Formula, Symmetry, Functional, Remark, Result
cubic Sr₄ZnFe₃O₁₂, Im-3m, r2SCAN, -, mean spins with what they induce (Fe) 3.45 μB
double perovskite Ba₂HoRuO₆, -, r2SCAN, -, mean spins with what they induce (Ru) 2.89 μB
tetragonal ScCr₄Al₈, I4/mmm, r2SCAN, -, mean spins with what they induce (Cr) 2.84 μB
triclinic AgCrF₆, P-1, r²SCAN+U, -, mean spins with what they induce (Ag) 1 μB; mean spins with what they induce (Cr) 2 μB
tetragonal EuRh₂As₂, I4/mmm, r²SCAN+U, -, mean spins with what they induce (Eu) 7.19 μB
V4Cr2Ga, R-3m, r2SCAN, "With all its spins parallel, the crystal lies 31 meV per spin above this order in r2SCAN, which is far less than in the model. So its spins don't follow the model, and none of these values can be relied on", mean spins with what they induce (Cr) 2.41 μB
orthorhombic CuCr₂WO₈, Cmmm, r2SCAN, -, mean spins with what they induce (Cr) 1.5 μB
Cu2TcBr6, R-3, r²SCAN+rVV10, -, mean spins with what they induce (Tc) 3 μB